Task: estimate the HSE result for a Si vacancy near the interface of nitridated SiO₂ with the polar faces of 4H-SiC (5.8 Å into the 4H-SiC from interface 1, the Si face, (0001), of 4H-SiC against nitrided SiO2, at a site bonded to 4 C) (remark: one site in one model; the defect moves or rebonds away from this site; this method missed its lab check).
Answer: Fermi level above the 4H-SiC VBM at which charge states 0 and -1 have equal formation energy 2.09 eV, 0/-1 charge-transition level with respect to the 4H-SiC CBM, positive below it 1.04 eV, thermodynamic charge-state transition energy (0/-1) measured from the valence band top of amorphous SiO₂ 4.59 eV and depth of the (0/-1) defect level below the conduction band edge of amorphous SiO₂ 2.89 eV